Simulation summary

DFT-HSE06 predicts that a defect pair of a vacant Si site and a P atom occupying a Si lattice site in alpha-quartz SiO₂ [No. 154] (charge 0, spin 1/2, about C1 symmetry, nucleus: O with 1 O at 1.33 Å, part of the defect and with the most spin) has a ¹⁷O principal hyperfine coupling constant (smallest in magnitude) of 75.9 MHz, a ¹⁷O A-tensor eigenvalue of intermediate magnitude of 77.5 MHz, a largest-magnitude principal value of the ¹⁷O hyperfine tensor of -290 MHz and a core-polarization contribution to the ¹⁷O isotropic hyperfine coupling constant of 102 MHz.

DFT-HSE06 gives a defect pair of H in an interstitial position and a Si atom occupying an Al lattice site in α-Al₂O₃ [No. 167] (charge +1, spin 1/2, about C1 symmetry, nucleus: O with 4 Al at 1.84 to 1.98 Å and 1 H at 2.03 Å, 2.03 Å from the atom with the most spin) (remark: this charge is never the stable one) a ¹⁷O principal hyperfine coupling constant (smallest in magnitude) of -29.2 MHz, a ¹⁷O A-tensor eigenvalue of intermediate magnitude of -29.3 MHz, a largest-magnitude principal value of the ¹⁷O hyperfine tensor of -56.4 MHz and a core-polarization contribution to the ¹⁷O isotropic hyperfine coupling constant of 6.64 MHz.

DFT-HSE06 predicts that a vacancy of Hf next to a vacancy of O in HfZrO4 [Pc] (polar orthorhombic phase, Hf and Zr in alternate (001) planes, charge -3, spin 1/2, on the O site with 2 Hf and 1 Zr at a mean 2.11 Å, about C1 symmetry, nucleus: O with 2 Hf at 2.10 to 2.32 Å and 2 Zr at 2.14 to 2.25 Å, 2.25 Å from the atom with the most spin) has a ¹⁷O principal hyperfine coupling constant (smallest in magnitude) of -11.5 MHz, a ¹⁷O A-tensor eigenvalue of intermediate magnitude of -11.8 MHz, a largest-magnitude principal value of the ¹⁷O hyperfine tensor of -25.8 MHz and a core-polarization contribution to the ¹⁷O isotropic hyperfine coupling constant of 2.75 MHz.

DFT-HSE06 gives the Hf self-interstitial in baddeleyite-type HfO₂ (charge -1, spin 1/2, about C1 symmetry, nucleus: O with 5 Hf at 2.12 to 2.30 Å, 2.19 Å from the atom with the most spin) a ¹⁷O principal hyperfine coupling constant (smallest in magnitude) of -12.5 MHz, a ¹⁷O A-tensor eigenvalue of intermediate magnitude of -13.0 MHz, a largest-magnitude principal value of the ¹⁷O hyperfine tensor of -16.1 MHz and a core-polarization contribution to the ¹⁷O isotropic hyperfine coupling constant of 0.21 MHz.

DFT-HSE06 predicts that a defect pair of the O self-interstitial and H in an interstitial position in InGaZnO₄ [No. 10] (Ga and Zn ordered in rows, charge 0, spin 1/2, about C1 symmetry, nucleus: O with 1 Ga at 1.82 Å and 2 Zn at 2.05 to 2.20 Å, with the most spin) (remark: this charge is never the stable one) has a ¹⁷O principal hyperfine coupling constant (smallest in magnitude) of 67.6 MHz, a ¹⁷O A-tensor eigenvalue of intermediate magnitude of 68.0 MHz, a largest-magnitude principal value of the ¹⁷O hyperfine tensor of -258 MHz and a core-polarization contribution to the ¹⁷O isotropic hyperfine coupling constant of 94.0 MHz.

DFT-HSE06 gives an Au atom occupying a Zn lattice site in ZnO (charge 0, spin 1/2, about Cs symmetry, nucleus: O with 4 Zn at 1.98 Å, 3.23 Å from the atom with the most spin) (remark: rough, as it's sensitive to the k-mesh) a ¹⁷O principal hyperfine coupling constant (smallest in magnitude) of -4.36 MHz, a ¹⁷O A-tensor eigenvalue of intermediate magnitude of -4.44 MHz, a largest-magnitude principal value of the ¹⁷O hyperfine tensor of -8.45 MHz and a core-polarization contribution to the ¹⁷O isotropic hyperfine coupling constant of 0.87 MHz.

DFT-HSE06 gives N on O's site next to interstitial H in bixbyite In2O3 [Ia-3] (charge +1, spin 1/2, about C1 symmetry, nucleus: O with 4 In at 2.15 to 2.23 Å, 2.82 Å from the atom with the most spin) (remark: this charge is never the stable one) a ¹⁷O principal hyperfine coupling constant (smallest in magnitude) of -4.90 MHz, a ¹⁷O A-tensor eigenvalue of intermediate magnitude of -5.25 MHz, a largest-magnitude principal value of the ¹⁷O hyperfine tensor of -27.8 MHz and a core-polarization contribution to the ¹⁷O isotropic hyperfine coupling constant of 6.22 MHz.